Formula & Symmetry & Case & Theory & Result \\
\hline
InAl5P6 & C222 & S_P (next to 3 Al and 1 In), 1 out of 12 & PET-OMat-S+D3(BJ) (machine-learned potential) & energy of substitution -0.5 eV \\
SrPb2F6(001) surface & Immm & slab thickness = 18.6 Å & r2SCAN+rVV10+SOC & E_vac − E_VBM 6.5 eV \\
TbRh3B2 & P6/mmm & - & r2SCAN & N(E) within ~0.4 eV of EF 0.434 states/eV per atom; spin polarization near the Fermi level -17.24 %; largest single-site spin moment (m_max) 5.853 μB \\
ordered Zr0.5Ti0.5Se0.25S1.75 & Cm & - & r2SCAN+D3(BJ) & harmonic mean of the directional hole effective masses 0.624 m₀; energy of mixing ΔE_mix (reference states: ZrTiSe4 and ZrTiS4, both in space group P2/m) -1.745 meV per atom \\